Relaxed structures from a DFT study of these cases:
- dimethylbis(methylcyclopentadienyl)hafnium adsorbed on a full inhibitor layer of aniline (bound by aniline → C6H6N* + ½ H2; 5.4 per nm²) on bare Cu(111)
- the reaction [C6H6N]* + Hf(MeCp)2Me2 → Me* + [C6H6N]Hf(MeCp)2Me (Hf(MeCp)2Me2 = dimethylbis(methylcyclopentadienyl)hafnium) at a full inhibitor layer of aniline (bound by aniline → C6H6N* + ½ H2; 5.4 per nm²) on bare Cu(111)
- the reaction Hf(MeCp)2Me2 → Hf(MeCp)2Me* + Me* (Hf(MeCp)2Me2 = dimethylbis(methylcyclopentadienyl)hafnium) at a full inhibitor layer of aniline (bound by aniline → C6H6N* + ½ H2; 5.4 per nm²) on bare Cu(111)
- dimethylbis(methylcyclopentadienyl)hafnium adsorbed on a full inhibitor layer of aniline (bound by aniline → C6H6N* + ½ H2; 5.4 per nm²), less one molecule per cell, on bare Cu(111)
- the reaction [C6H6N]* + Hf(MeCp)2Me2 → Me* + [C6H6N]Hf(MeCp)2Me (Hf(MeCp)2Me2 = dimethylbis(methylcyclopentadienyl)hafnium) at a full inhibitor layer of aniline (bound by aniline → C6H6N* + ½ H2; 5.4 per nm²), less one molecule per cell, on bare Cu(111)

They can include metastable forms and reference structures, such as a clean host or a free molecule. Learned potentials proposed many of the starting structures, and made any amorphous part.

A slab (C56Cu108H62HfN7), relaxed in r2SCAN+rVV10 with the first 54 atoms held:
234
Lattice="13.0813 0 0 -6.5407 11.3288 0 0 0 32.5" pbc="T T F"
Cu 2.907 0 6
Cu 7.267 0 6
Cu 11.628 0 6
Cu 0.727 1.259 6
Cu 5.087 1.259 6
Cu 9.448 1.259 6
Cu -1.454 2.518 6
Cu 2.907 2.518 6
Cu 7.267 2.518 6
Cu 0.727 3.776 6
Cu 5.087 3.776 6
Cu 9.448 3.776 6
Cu -1.454 5.035 6
Cu 2.907 5.035 6
Cu 7.267 5.035 6
Cu -3.634 6.294 6
Cu 0.727 6.294 6
Cu 5.087 6.294 6
Cu -1.454 7.553 6
Cu 2.907 7.553 6
Cu 7.267 7.553 6
Cu -3.634 8.811 6
Cu 0.727 8.811 6
Cu 5.087 8.811 6
Cu -5.814 10.07 6
Cu -1.453 10.07 6
Cu 2.907 10.07 6
Cu 1.454 0 8.056
Cu 5.814 0 8.056
Cu 10.174 0 8.056
Cu -0.727 1.259 8.056
Cu 3.634 1.259 8.056
Cu 7.994 1.259 8.056
Cu 1.454 2.518 8.056
Cu 5.814 2.518 8.056
Cu 10.174 2.518 8.056
Cu -0.727 3.776 8.056
Cu 3.634 3.776 8.056
Cu 7.994 3.776 8.056
Cu -2.907 5.035 8.056
Cu 1.454 5.035 8.056
Cu 5.814 5.035 8.056
Cu -0.727 6.294 8.056
Cu 3.634 6.294 8.056
Cu 7.994 6.294 8.056
Cu -2.907 7.553 8.056
Cu 1.454 7.553 8.056
Cu 5.814 7.553 8.056
Cu -5.087 8.811 8.056
Cu -0.727 8.811 8.056
Cu 3.634 8.811 8.056
Cu -2.907 10.07 8.056
Cu 1.454 10.07 8.056
Cu 5.814 10.07 8.056
Cu 6.55 1.222 10.115
Cu 10.905 1.201 10.101
Cu 2.164 1.279 10.083
Cu -0.023 2.506 10.062
Cu 4.354 2.502 10.103
Cu 8.722 2.506 10.079
Cu 2.163 3.764 10.079
Cu 6.51 3.757 10.126
Cu 10.892 3.763 10.07
Cu 4.367 5.009 10.077
Cu 8.718 5.014 10.105
Cu 0.015 5.071 10.126
Cu -2.206 6.272 10.115
Cu 2.174 6.302 10.099
Cu 6.552 6.28 10.092
Cu 8.72 7.548 10.144
Cu 0.025 7.563 10.147
Cu -2.186 8.785 10.09
Cu 2.182 8.795 10.12
Cu 6.539 8.768 10.142
Cu -4.395 10.04 10.092
Cu -0.032 10.061 10.132
Cu 4.377 10.062 10.092
Cu -2.187 11.309 10.079
Cu 2.163 11.303 10.102
Cu 6.52 11.316 10.089
Cu 4.347 7.568 10.159
Cu 2.838 0.06 12.019
Cu 11.6 2.455 12.049
Cu 2.903 5.02 12.015
Cu 5.105 1.204 12.086
Cu 9.448 1.248 12.072
Cu 0.699 1.29 12.084
Cu 7.296 2.477 12.107
Cu 9.476 3.715 12.141
Cu 0.694 3.752 12.114
Cu 7.258 4.935 12.124
Cu -1.447 4.983 12.131
Cu 5.089 6.253 12.074
Cu -1.437 7.475 12.081
Cu -3.656 8.839 12.148
Cu -5.812 10.092 12.133
Cu -1.549 10.053 12.15
Cu 2.975 10.072 12.064
Cu 2.875 2.507 12.181
Cu 5.107 3.751 12.243
Cu 9.475 6.233 12.196
Cu 7.244 7.48 12.215
Cu 5.079 8.792 12.222
Cu 0.731 8.889 12.159
Cu 7.293 0.016 12.274
Cu 0.753 6.248 12.312
Cu 2.953 7.511 12.251
H 5.354 11.136 13.205
N 5.757 10.217 13.396
N 3.968 3.139 13.724
N 8.231 6.63 13.705
N -2.678 9.621 13.773
N 0.638 10.118 13.837
N 1.812 6.995 13.851
H -0.741 7.784 13.926
Cu -0.835 3.547 14.007
H 1.565 7.945 14.13
H -0.335 10.023 14.127
H 3.436 3.868 14.202
H 8.674 7.372 14.25
H -3.18 10.416 14.167
H 9.55 0.014 14.25
H 6.413 2.428 14.515
C 7.867 5.61 14.645
C 4.295 2.148 14.684
H 1.316 4.486 14.665
H 5.768 6.092 14.71
C -1.513 7.695 14.697
H 9.864 4.836 14.774
H 5.734 8.023 14.844
C -2.516 8.666 14.781
C 6.12 10.115 14.752
H 0.027 0.875 14.972
C 5.623 1.868 15.008
C 2.29 6.368 15.023
C 1.395 10.146 15.025
H 2.243 1.678 15.111
C 6.563 5.493 15.141
C 2.619 10.815 15.124
C 8.856 4.769 15.172
C 1.949 5.051 15.349
C 3.276 1.479 15.38
C 6.06 8.886 15.409
C 6.523 11.243 15.478
H -0.55 6.005 15.582
C -1.356 6.724 15.675
H 3.338 8.119 15.707
C -1.026 3.121 15.871
C 3.053 7.101 15.947
C -3.377 8.627 15.891
C 5.928 0.984 16.036
H 11.333 2.31 15.992
H -4.184 9.347 15.962
H -0.07 9.029 16.138
C 8.576 3.915 16.231
C 6.29 4.646 16.207
C 0.881 9.545 16.188
H 6.964 0.827 16.309
H -0.069 2.8 16.292
C 3.283 10.902 16.342
H 10.755 0.12 16.402
C 3.588 0.59 16.397
H -1.375 3.997 16.427
H 9.362 3.287 16.633
C 2.325 4.498 16.571
H 5.277 4.582 16.584
C 4.916 0.341 16.734
H 2.031 3.482 16.804
C 7.3 3.882 16.779
C -2.208 6.701 16.767
C 6.359 8.784 16.759
C -6.282 11.144 16.835
H 2.787 0.09 16.925
C -3.218 7.656 16.868
C 3.414 6.55 17.165
H 6.301 7.813 17.24
H 0.532 0.702 17.397
C 1.55 9.628 17.398
C 3.052 5.243 17.489
H -2.09 5.942 17.527
C 6.72 9.915 17.488
C 2.758 10.311 17.486
H -1.381 10.979 17.532
H 7.081 3.233 17.618
H -3.911 7.634 17.703
H 3.981 7.151 17.867
H 0.274 6.24 18.298
H 1.123 9.15 18.274
H 3.353 4.807 18.436
H 3.287 10.385 18.428
H -1.226 2.303 18.465
H 6.94 9.851 18.547
H 2.4 2.132 18.667
H 10.219 4.601 18.805
H 10.414 1.417 18.95
H -3.461 11.14 19.099
C 11.302 1.931 19.33
C 0.152 6.571 19.32
H -1.963 7.273 19.39
H 1.392 4.031 19.485
C 2.073 1.637 19.578
C 2.455 0.326 19.82
H 11.923 1.199 19.846
C 10.374 4.297 19.83
C -1.023 7.115 19.896
C 10.895 3.042 20.238
H 2.163 6.211 20.211
N 0.877 3.646 20.268
C 1.153 6.574 20.321
C 1.274 2.343 20.497
Hf -0.611 4.917 21.031
C 9.969 5.015 20.988
H 9.51 5.991 21
C -4.49 10.995 20.976
C -0.762 7.437 21.249
H -4.191 9.971 21.159
C 0.589 7.092 21.505
C 10.871 3.025 21.648
C 0.914 1.676 21.683
C 1.283 0.359 21.906
H -2.741 7.924 21.93
C 10.295 4.238 22.113
C -1.701 8.092 22.209
H -1.542 9.174 22.224
H 11.213 2.21 22.266
H 0.374 2.224 22.443
H 1.093 7.204 22.452
H -5.554 11.206 22.83
H 10.147 4.513 23.145
C -0.032 4.788 23.211
H -1.558 7.725 23.226
H 1.061 4.832 23.288
H -0.358 3.861 23.691
H -0.424 5.605 23.827

A slab (C37Cu108H39N6), relaxed in r2SCAN+rVV10 with the first 54 atoms held:
190
Lattice="13.0813 0 0 -6.5407 11.3288 0 0 0 32.5" pbc="T T F"
Cu 2.907 0 6
Cu 7.267 0 6
Cu 11.628 0 6
Cu 0.727 1.259 6
Cu 5.087 1.259 6
Cu 9.448 1.259 6
Cu -1.454 2.518 6
Cu 2.907 2.518 6
Cu 7.267 2.518 6
Cu 0.727 3.776 6
Cu 5.087 3.776 6
Cu 9.448 3.776 6
Cu -1.454 5.035 6
Cu 2.907 5.035 6
Cu 7.267 5.035 6
Cu -3.634 6.294 6
Cu 0.727 6.294 6
Cu 5.087 6.294 6
Cu -1.454 7.553 6
Cu 2.907 7.553 6
Cu 7.267 7.553 6
Cu -3.634 8.811 6
Cu 0.727 8.811 6
Cu 5.087 8.811 6
Cu -5.814 10.07 6
Cu -1.453 10.07 6
Cu 2.907 10.07 6
Cu 1.454 0 8.056
Cu 5.814 0 8.056
Cu 10.174 0 8.056
Cu -0.727 1.259 8.056
Cu 3.634 1.259 8.056
Cu 7.994 1.259 8.056
Cu 1.454 2.518 8.056
Cu 5.814 2.518 8.056
Cu 10.174 2.518 8.056
Cu -0.727 3.776 8.056
Cu 3.634 3.776 8.056
Cu 7.994 3.776 8.056
Cu -2.907 5.035 8.056
Cu 1.454 5.035 8.056
Cu 5.814 5.035 8.056
Cu -0.727 6.294 8.056
Cu 3.634 6.294 8.056
Cu 7.994 6.294 8.056
Cu -2.907 7.553 8.056
Cu 1.454 7.553 8.056
Cu 5.814 7.553 8.056
Cu -5.087 8.811 8.056
Cu -0.727 8.811 8.056
Cu 3.634 8.811 8.056
Cu -2.907 10.07 8.056
Cu 1.454 10.07 8.056
Cu 5.814 10.07 8.056
Cu 6.547 1.221 10.117
Cu 10.911 1.209 10.126
Cu 2.173 1.273 10.077
Cu -0.027 2.508 10.076
Cu 4.354 2.499 10.109
Cu 8.716 2.501 10.073
Cu 2.165 3.76 10.086
Cu 6.506 3.755 10.124
Cu 10.895 3.756 10.073
Cu 4.365 5.009 10.081
Cu 8.71 5.018 10.1
Cu 0.004 5.066 10.137
Cu -2.214 6.263 10.121
Cu 2.176 6.301 10.091
Cu 6.552 6.286 10.093
Cu -4.353 7.541 10.149
Cu 0.025 7.566 10.136
Cu -2.183 8.787 10.088
Cu 2.182 8.801 10.122
Cu 6.538 8.771 10.134
Cu -4.386 10.032 10.096
Cu -0.028 10.062 10.133
Cu 4.377 10.067 10.093
Cu -2.18 11.303 10.085
Cu 2.172 11.318 10.115
Cu 6.523 11.311 10.081
Cu 4.348 7.572 10.158
Cu 2.853 0.049 12.02
Cu 2.894 5.026 12.021
Cu 5.103 1.195 12.098
Cu 0.715 1.279 12.059
Cu 9.457 1.28 12.112
Cu 7.281 2.483 12.108
Cu 11.633 2.483 12.096
Cu 9.444 3.73 12.118
Cu 0.697 3.751 12.116
Cu 7.242 4.941 12.112
Cu 5.092 6.262 12.072
Cu -1.448 7.472 12.066
Cu -5.791 10.09 12.123
Cu 2.976 10.083 12.068
Cu 2.878 2.488 12.199
Cu 5.081 3.755 12.245
Cu -1.47 4.983 12.159
Cu 2.956 7.517 12.241
Cu 7.255 7.514 12.2
Cu -3.632 8.82 12.16
Cu 5.081 8.799 12.226
Cu 0.722 8.884 12.161
Cu -1.543 10.036 12.175
Cu 7.292 0.017 12.271
Cu 9.437 6.218 12.25
Cu 0.734 6.262 12.263
H 5.368 11.146 13.163
N 5.777 10.234 13.376
N 3.97 3.12 13.75
N 8.206 6.84 13.763
N 1.781 6.988 13.801
N -2.662 9.53 13.813
N 0.647 10.111 13.831
Cu 10.911 3.582 14.044
H -0.827 7.547 14.025
H 1.527 7.929 14.104
H -0.318 10.005 14.141
H 3.372 3.807 14.213
H -4.266 7.511 14.23
H -3.171 10.342 14.161
H 3.063 11.283 14.155
H 5.663 6.092 14.323
H 6.479 2.49 14.421
H 1.067 4.526 14.592
C 4.376 2.18 14.731
C 6.179 10.186 14.723
H 0.072 0.958 14.834
C 7.771 5.926 14.753
C -1.476 7.672 14.896
H 5.827 8.086 14.926
C -2.436 8.689 14.914
C 5.729 1.94 14.985
C 6.42 5.622 14.95
C 2.197 6.315 14.974
C 1.432 10.152 14.999
C 2.678 10.783 15.05
H 2.368 1.705 15.318
C 1.737 5.03 15.287
C 0.05 0.022 15.387
C 6.149 8.986 15.435
C 3.419 1.543 15.534
H 9.761 5.57 15.456
C 8.712 5.345 15.612
H 3.366 7.98 15.673
H -0.485 2.905 15.796
C -1.536 3.199 15.816
C 2.994 6.988 15.911
C 6.116 1.124 16.042
C 6.024 4.803 16.001
H -0.453 6.132 15.971
C -1.228 6.888 16.016
H 4.972 4.597 16.144
C -3.188 8.85 16.09
H -3.977 9.593 16.109
H 10.946 2.389 16.241
H -0.04 9.125 16.181
C 0.93 9.602 16.19
C 3.376 10.884 16.247
H 10.858 0.085 16.269
H 7.171 0.995 16.252
H -1.644 4.099 16.43
C 2.028 4.46 16.524
C 3.811 0.741 16.594
C 8.314 4.533 16.663
C -6.182 11.318 16.739
H 1.63 3.482 16.767
C 6.478 8.952 16.782
C 5.163 0.527 16.853
C 6.964 4.27 16.873
C 3.269 6.418 17.143
H 3.059 0.272 17.217
H 0.633 0.91 17.244
C -1.941 7.098 17.19
C -2.934 8.075 17.21
H 9.066 4.099 17.313
H 6.442 8.004 17.31
C 1.637 9.69 17.378
C 6.842 10.12 17.449
C 2.866 10.337 17.419
C 2.783 5.152 17.463
H 6.646 3.632 17.688
H -1.072 11.226 17.68
H 3.874 6.967 17.857
H -1.74 6.494 18.067
H -3.532 8.228 18.102
H 1.217 9.248 18.275
H 3.421 10.426 18.346
H 2.995 4.708 18.428
H 7.082 10.098 18.505

A slab (C56Cu108H62HfN7), relaxed in r2SCAN+rVV10 with the first 54 atoms held:
234
Lattice="13.0813 0 0 -6.5407 11.3288 0 0 0 32.5" pbc="T T F"
Cu 2.907 0 6
Cu 7.267 0 6
Cu 11.628 0 6
Cu 0.727 1.259 6
Cu 5.087 1.259 6
Cu 9.448 1.259 6
Cu -1.454 2.518 6
Cu 2.907 2.518 6
Cu 7.267 2.518 6
Cu 0.727 3.776 6
Cu 5.087 3.776 6
Cu 9.448 3.776 6
Cu -1.454 5.035 6
Cu 2.907 5.035 6
Cu 7.267 5.035 6
Cu -3.634 6.294 6
Cu 0.727 6.294 6
Cu 5.087 6.294 6
Cu -1.454 7.553 6
Cu 2.907 7.553 6
Cu 7.267 7.553 6
Cu -3.634 8.811 6
Cu 0.727 8.811 6
Cu 5.087 8.811 6
Cu -5.814 10.07 6
Cu -1.453 10.07 6
Cu 2.907 10.07 6
Cu 1.454 0 8.056
Cu 5.814 0 8.056
Cu 10.174 0 8.056
Cu -0.727 1.259 8.056
Cu 3.634 1.259 8.056
Cu 7.994 1.259 8.056
Cu 1.454 2.518 8.056
Cu 5.814 2.518 8.056
Cu 10.174 2.518 8.056
Cu -0.727 3.776 8.056
Cu 3.634 3.776 8.056
Cu 7.994 3.776 8.056
Cu -2.907 5.035 8.056
Cu 1.454 5.035 8.056
Cu 5.814 5.035 8.056
Cu -0.727 6.294 8.056
Cu 3.634 6.294 8.056
Cu 7.994 6.294 8.056
Cu -2.907 7.553 8.056
Cu 1.454 7.553 8.056
Cu 5.814 7.553 8.056
Cu -5.087 8.811 8.056
Cu -0.727 8.811 8.056
Cu 3.634 8.811 8.056
Cu -2.907 10.07 8.056
Cu 1.454 10.07 8.056
Cu 5.814 10.07 8.056
Cu 8.682 0.018 10.067
Cu 6.539 1.231 10.068
Cu 10.893 1.228 10.071
Cu 2.176 1.271 10.134
Cu 0 2.473 10.107
Cu 4.358 2.493 10.086
Cu 8.718 2.514 10.064
Cu 2.189 3.765 10.116
Cu 6.502 3.756 10.096
Cu 10.908 3.753 10.066
Cu 0.015 5.041 10.096
Cu 4.326 5.004 10.133
Cu 8.734 5.039 10.094
Cu -2.218 6.282 10.113
Cu 2.19 6.309 10.143
Cu 6.554 6.285 10.095
Cu 0.012 7.52 10.108
Cu 4.353 7.537 10.095
Cu -2.17 8.797 10.092
Cu 2.174 8.808 10.076
Cu 4.363 10.034 10.1
Cu -4.357 10.055 10.109
Cu -6.535 11.316 10.108
Cu -2.215 11.29 10.128
Cu -4.356 7.566 10.163
Cu 6.517 8.749 10.167
Cu -0.018 10.091 10.163
Cu 5.141 1.178 12.021
Cu 7.309 2.47 12.038
Cu 2.793 10.185 12.003
Cu 9.457 1.273 12.093
Cu 11.608 2.474 12.105
Cu 0.699 3.709 12.06
Cu 9.468 3.734 12.101
Cu -1.473 4.978 12.075
Cu 7.268 4.958 12.057
Cu 5.103 6.25 12.061
Cu -1.407 7.474 12.075
Cu 0.733 8.781 12.072
Cu 7.243 10.007 12.072
Cu 5.05 11.315 12.105
Cu 2.84 0.062 12.174
Cu 3.008 2.581 12.172
Cu 5.138 3.75 12.217
Cu 2.853 5.088 12.198
Cu 2.948 7.65 12.165
Cu -3.563 8.834 12.178
Cu -1.416 10.013 12.209
Cu 0.686 1.228 12.275
Cu 0.718 6.271 12.275
Cu 9.461 6.261 12.255
Cu 7.281 7.454 12.292
Cu 5.114 8.794 12.258
H 6.078 1.209 13.691
N 1.883 0.775 13.845
N 3.853 8.485 13.797
N -2.561 9.56 13.804
N 4.175 3.182 13.86
N 1.818 5.701 13.867
N 8.446 6.935 13.884
H -0.088 3.763 13.952
H 7.739 4.314 13.978
H 3.367 9.359 13.995
H 2.355 1.63 14.136
H -1.631 7.015 14.062
H 7.191 9.687 14.091
H -2.997 10.43 14.108
H 2.362 6.487 14.216
H -4.285 7.835 14.208
H 3.653 3.957 14.265
H 5.345 6.284 14.297
C 5.718 1.456 14.705
C 4.791 2.488 14.91
C 0.365 4.015 14.918
C 7.999 4.762 14.943
C 1.448 0.146 15.023
C 1.345 5.011 14.993
C 8.351 6.114 15.017
C -1.579 7.629 14.968
C 4.147 7.923 15.045
C -2.087 8.931 14.965
C -5.725 10.229 15.03
C 4.933 6.773 15.184
H 0.461 11.297 15.545
C 6.3 0.768 15.76
H -0.916 2.646 15.944
H 7.711 2.905 15.956
C -0.142 3.398 16.052
C 7.982 3.947 16.063
H -0.757 6.019 16.103
C -1.098 7.043 16.127
H 3.036 9.421 16.121
C 4.5 2.819 16.245
C 3.655 8.533 16.212
H 6.453 8.67 16.179
C -2.138 9.613 16.191
C 6.929 9.641 16.21
H -2.566 10.609 16.228
C 1.663 0.771 16.262
H 2.163 1.731 16.287
C 1.82 5.347 16.271
C 8.649 6.631 16.29
H 3.793 3.619 16.443
H 2.562 6.127 16.373
C 5.243 6.272 16.441
H -4.158 7.676 16.389
H 5.87 5.393 16.522
C 5.992 1.107 17.073
C 5.091 2.142 17.301
C 0.332 3.75 17.313
C 8.29 4.47 17.315
C -1.087 7.758 17.32
C -1.622 9.04 17.343
C 1.231 0.187 17.443
C 1.323 4.722 17.406
C 8.615 5.82 17.413
C 7.123 10.287 17.426
C 3.965 8.031 17.466
C 4.768 6.901 17.59
H 6.435 0.566 17.901
H -0.06 3.266 18.199
H 8.265 3.838 18.194
H -0.663 7.308 18.211
H 4.835 2.42 18.317
H 3.574 8.522 18.35
H -1.642 9.614 18.268
H 6.767 9.833 18.342
H 1.405 0.704 18.38
H 1.717 5.015 18.373
H 8.847 6.253 18.378
H 5.021 6.509 18.568
H -3.572 8.475 19.21
H 3.732 0.242 19.449
H 7.819 8.165 19.574
C -4.322 8.531 20.001
H -2.852 5.983 20.304
H -1 7.411 20.309
H -4.452 9.581 20.262
C 4.186 0.148 20.443
H 0.834 6 20.4
H 3.293 5.864 20.481
H 4.9 0.976 20.551
C 2.801 6.8 20.718
C 1.417 6.876 20.663
Cu -1.516 9.794 20.669
N -0.664 8.115 20.961
C 0.753 8.067 20.972
C 3.554 7.912 21.08
H 4.635 7.852 21.125
H 3.391 0.322 21.179
C -3.309 6.441 21.172
C -3.974 7.696 21.188
C 1.516 9.188 21.31
C 2.902 9.106 21.367
H 1.015 10.127 21.515
H 3.474 9.989 21.627
H -0.631 5.396 22.365
C 9.683 5.862 22.46
C -4.422 7.907 22.514
Hf -1.933 7.868 22.749
H 10.084 4.906 22.754
H -4.967 8.775 22.854
H -0.729 10.806 22.875
C -0.645 6.074 23.225
C 9.002 6.77 23.295
H 0.388 6.395 23.397
C -1.063 10.071 23.591
H -3.235 10.527 23.73
C -2.396 9.925 24.042
H -0.955 5.482 24.09
H 0.778 8.916 24.067
C -0.276 9.088 24.228
H 8.777 6.622 24.34
C -2.413 8.872 24.992
C -1.103 8.353 25.118
H -3.275 8.533 25.546
H 0.22 6.785 25.75
C -0.65 7.333 26.108
H -1.437 6.612 26.333
H -0.374 7.824 27.045

A slab (C42Cu108H42N7), relaxed in r2SCAN+rVV10 with the first 54 atoms held:
199
Lattice="13.0813 0 0 -6.5407 11.3288 0 0 0 27.5" pbc="T T F"
Cu 2.907 0 6
Cu 7.267 0 6
Cu 11.628 0 6
Cu 0.727 1.259 6
Cu 5.087 1.259 6
Cu 9.448 1.259 6
Cu -1.454 2.518 6
Cu 2.907 2.518 6
Cu 7.267 2.518 6
Cu 0.727 3.776 6
Cu 5.087 3.776 6
Cu 9.448 3.776 6
Cu -1.454 5.035 6
Cu 2.907 5.035 6
Cu 7.267 5.035 6
Cu -3.634 6.294 6
Cu 0.727 6.294 6
Cu 5.087 6.294 6
Cu -1.454 7.553 6
Cu 2.907 7.553 6
Cu 7.267 7.553 6
Cu -3.634 8.811 6
Cu 0.727 8.811 6
Cu 5.087 8.811 6
Cu -5.814 10.07 6
Cu -1.453 10.07 6
Cu 2.907 10.07 6
Cu 1.454 0 8.055
Cu 5.814 0 8.055
Cu 10.174 0 8.055
Cu -0.727 1.259 8.055
Cu 3.634 1.259 8.055
Cu 7.994 1.259 8.055
Cu 1.454 2.518 8.055
Cu 5.814 2.518 8.055
Cu 10.174 2.518 8.055
Cu -0.727 3.776 8.055
Cu 3.634 3.776 8.055
Cu 7.994 3.776 8.055
Cu -2.907 5.035 8.055
Cu 1.454 5.035 8.055
Cu 5.814 5.035 8.055
Cu -0.727 6.294 8.055
Cu 3.634 6.294 8.055
Cu 7.994 6.294 8.055
Cu -2.907 7.553 8.055
Cu 1.454 7.553 8.055
Cu 5.814 7.553 8.055
Cu -5.087 8.811 8.055
Cu -0.727 8.811 8.055
Cu 3.634 8.811 8.055
Cu -2.907 10.07 8.055
Cu 1.454 10.07 8.055
Cu 5.814 10.07 8.055
Cu 8.682 0.015 10.069
Cu 6.54 1.229 10.065
Cu 10.89 1.229 10.071
Cu 2.173 1.269 10.122
Cu -0.004 2.476 10.106
Cu 4.356 2.496 10.079
Cu 8.716 2.514 10.063
Cu 2.184 3.767 10.117
Cu 6.496 3.755 10.102
Cu 10.906 3.758 10.066
Cu 0.015 5.043 10.095
Cu 4.322 4.999 10.142
Cu 8.73 5.043 10.096
Cu -2.217 6.284 10.112
Cu 2.192 6.307 10.15
Cu 6.554 6.287 10.095
Cu 0.014 7.52 10.107
Cu 4.352 7.535 10.093
Cu -2.17 8.798 10.093
Cu 2.177 8.806 10.078
Cu 4.363 10.033 10.1
Cu -4.359 10.054 10.11
Cu -2.217 11.286 10.125
Cu 6.543 11.316 10.106
Cu -4.354 7.57 10.167
Cu 6.517 8.749 10.163
Cu -0.017 10.088 10.159
Cu 5.126 1.183 12.002
Cu 7.301 2.473 12.035
Cu 2.798 10.181 12.008
Cu 9.451 1.272 12.093
Cu 11.6 2.478 12.104
Cu 0.694 3.713 12.062
Cu 9.464 3.74 12.095
Cu -1.473 4.99 12.073
Cu 7.257 4.958 12.062
Cu 5.101 6.242 12.058
Cu -1.408 7.483 12.074
Cu 0.741 8.782 12.071
Cu 7.239 10.005 12.07
Cu 5.044 11.315 12.105
Cu 2.821 0.064 12.165
Cu 2.997 2.573 12.153
Cu 2.843 5.074 12.218
Cu 2.952 7.644 12.172
Cu -3.546 8.857 12.193
Cu -1.394 10.014 12.212
Cu 0.672 1.237 12.256
Cu 5.119 3.74 12.25
Cu -3.605 6.279 12.254
Cu 0.722 6.283 12.276
Cu 7.288 7.453 12.29
Cu 5.119 8.789 12.251
H 6.141 1.189 13.638
N 1.858 0.798 13.833
N 3.879 8.449 13.802
N -2.494 9.655 13.847
N 4.173 3.076 13.91
H -0.295 3.985 13.926
H 8.049 4.246 13.931
N 1.788 5.708 13.891
N 8.47 6.928 13.882
H 3.416 9.331 14.021
H 2.318 1.662 14.117
H 7.299 9.662 14.106
H -2.952 10.535 14.083
H 5.244 6.148 14.221
H 2.382 6.454 14.245
H -1.257 7.273 14.228
H -4.294 7.835 14.222
H 3.623 3.818 14.34
C 5.815 1.412 14.667
C 4.823 2.374 14.919
C 0.166 4.166 14.904
C 8.175 4.716 14.913
C 1.373 0.204 15.005
C 1.244 5.054 15.006
C 8.378 6.096 15.007
C 4.212 7.871 15.031
C -5.71 10.245 15.03
C 4.925 6.669 15.128
C -1.55 7.795 15.144
C -2.156 9.055 15.053
H 7.421 0.213 15.417
C 6.559 0.821 15.685
H 8.044 2.835 15.905
H -1.258 2.912 15.883
C -0.41 3.575 16.017
C 8.177 3.901 16.033
C 1.464 0.895 16.224
H 1.865 1.902 16.229
C 3.845 8.516 16.224
H 6.551 8.657 16.198
H 3.315 9.463 16.174
C 6.949 9.663 16.215
H -3.095 10.62 16.241
C 4.544 2.643 16.28
C 1.743 5.308 16.297
C 8.545 6.629 16.294
C -2.492 9.716 16.275
H 5.841 5.222 16.406
H 2.573 5.995 16.421
H -0.973 6.148 16.378
C 5.27 6.142 16.364
C -1.386 7.148 16.364
H -4.372 7.694 16.403
H 3.772 3.37 16.517
Cu -0.625 10.29 16.906
C 6.313 1.161 17.027
H 1.374 8.755 17.215
C 5.274 2.062 17.299
C 0.083 3.849 17.289
C 8.352 4.444 17.301
C 1.04 0.313 17.409
C 1.167 4.712 17.413
C 8.529 5.818 17.417
C 7.054 10.354 17.417
C 4.909 6.797 17.539
C 4.195 7.989 17.458
C -2.289 9.052 17.512
C -1.764 7.756 17.55
N 0.9 9.485 17.739
H 7.013 0.871 17.803
H -0.377 3.402 18.162
H 8.358 3.805 18.176
H 1.121 0.878 18.331
H 5.066 2.344 18.325
H 6.722 9.895 18.341
H 1.565 4.942 18.396
H 8.673 6.27 18.392
H 3.915 8.525 18.357
H -2.649 9.523 18.422
H 5.199 6.39 18.5
H -1.624 7.25 18.497
H 1.904 7.287 18.884
C 0.852 9.16 19.055
C 1.42 7.969 19.575
H -0.271 10.919 19.612
C 0.19 10.007 19.98
C 1.342 7.664 20.921
H 1.781 6.74 21.282
C 0.121 9.691 21.323
C 0.697 8.519 21.814
H -0.393 10.364 22.001
H 0.639 8.275 22.867
